{"formula": "Si(100)-(2×1):H with one H on each dimer atom", "case": "etch step (*Si)2(*SiH)SiH + H(g) → (*Si)2SiH2 + *SiH (H• breaking the Si-Si dimer bond; doped with As; As in place of a subsurface Si, two bonds from the site), surface unit cell of 1.18 nm²", "xc": "r2SCAN+rVV10", "length of the new Si-H bond in the product [Å]": 1.50}